{"compound": "Zr₄PTe₅", "space_group": "C2/m, No. 12", "method": "r2SCAN+rVV10", "bulk modulus B [GPa]": 59}
{"compound": "Rh₂RuO₆", "space_group": "P4₂/mnm, No. 136", "method": "r2SCAN meta-GGA", "bulk modulus B [GPa]": 266}
{"compound": "Ti2NiAs2", "space_group": "P63/mmc", "method": "r2SCAN meta-GGA", "bulk modulus B [GPa]": 144}
{"compound": "Hf5MoN6", "space_group": "C2/m", "method": "r2SCAN meta-GGA", "bulk modulus B [GPa]": 284}
{"compound": "Cd₂TeSe", "space_group": "P-4m2, No. 115", "method": "r2SCAN+rVV10", "bulk modulus B [GPa]": 48}
{"compound": "Ba₈SrGa₂", "space_group": "C2/m, No. 12", "method": "r2SCAN meta-GGA", "bulk modulus B [GPa]": 11}
{"compound": "Ni₃Au₂Sn₂", "space_group": "R-3m, No. 166", "method": "r2SCAN meta-GGA", "bulk modulus B [GPa]": 143}
{"compound": "CaY2Zn6", "space_group": "P6/mmm", "method": "r2SCAN meta-GGA", "bulk modulus B [GPa]": 64}
{"compound": "Ba₅Se₄S", "space_group": "Immm, No. 71", "method": "r2SCAN+rVV10", "bulk modulus B [GPa]": 42}
{"compound": "Ag₅SbSe₄", "space_group": "Immm, No. 71", "method": "r2SCAN meta-GGA", "bulk modulus B [GPa]": 59}
{"compound": "RbAgSe", "space_group": "P6₃/mmc, No. 194", "method": "r2SCAN+rVV10", "bulk modulus B [GPa]": 34}
{"compound": "BaSr₅Bi₄", "space_group": "C2/m, No. 12", "method": "r2SCAN+rVV10", "bulk modulus B [GPa]": 27}
{"compound": "MnAl₂Si", "space_group": "P6₃/mmc, No. 194", "method": "r2SCAN meta-GGA", "bulk modulus B [GPa]": 132}
{"compound": "Zr₂Co₂Ag", "space_group": "P4/mbm, No. 127", "method": "r2SCAN meta-GGA", "bulk modulus B [GPa]": 128}
{"compound": "TiCo₃Zn₂", "space_group": "Cmmm, No. 65", "method": "r2SCAN meta-GGA", "bulk modulus B [GPa]": 147}
{"compound": "Ca4InSnN2", "space_group": "Amm2", "method": "r2SCAN meta-GGA", "bulk modulus B [GPa]": 53}
{"compound": "Ta₅Mo₄Ni", "space_group": "P4/mmm, No. 123", "method": "r2SCAN meta-GGA", "bulk modulus B [GPa]": 233}
{"compound": "La₂PdAs₂", "space_group": "P6₃/mmc, No. 194", "method": "r2SCAN+rVV10", "bulk modulus B [GPa]": 89}
{"compound": "CaRh2Al3", "space_group": "Cmcm", "method": "r2SCAN meta-GGA", "bulk modulus B [GPa]": 98}
{"compound": "Cu₃AsSeS₃", "space_group": "Cm, No. 8", "method": "r2SCAN meta-GGA", "bulk modulus B [GPa]": 78}
{"compound": "Y₃Ga₂Al₇", "space_group": "Cmmm, No. 65", "method": "r2SCAN meta-GGA", "bulk modulus B [GPa]": 80}
{"compound": "YbIn2Se4", "space_group": "Cccm", "method": "r2SCAN+rVV10", "bulk modulus B [GPa]": 40}
{"compound": "CaCoGa", "space_group": "P4/nmm, No. 129", "method": "r2SCAN meta-GGA", "bulk modulus B [GPa]": 52}
{"compound": "Ca4Mn3SbO12", "space_group": "P-1", "method": "r2SCAN+U", "bulk modulus B [GPa]": 176}